DFT results

cubic strontium titanium trioxide, Ag_Ti | DD-RSH-CAM | distance from the Ag atom to its nearest neighbour, O (charge +1) 1.95 Å | displacement of the Ag atom from the lattice site (charge +1) 0.00 Å | distance from the Ag atom to its nearest neighbour, O (charge -1) 2.07 Å | displacement of the Ag atom from the lattice site (charge -1) 0.00 Å | distance from the Ag atom to its nearest neighbour, O (charge -2) 2.10 Å | displacement of the Ag atom from the lattice site (charge -2) 0.00 Å
wurtzite BeO in P6_3mc, hexagonal, Ag at the Be position | DD-RSH-CAM | distance from the Ag atom to its nearest neighbour, O (charge +3) 1.92 Å | displacement of the Ag atom from the lattice site (charge +3) 0.17 Å | distance from the Ag atom to its nearest neighbour, O (charge +2) 1.95 Å | displacement of the Ag atom from the lattice site (charge +2) 0.20 Å | distance from the Ag atom to its nearest neighbour, O (charge +1) 1.94 Å | displacement of the Ag atom from the lattice site (charge +1) 0.21 Å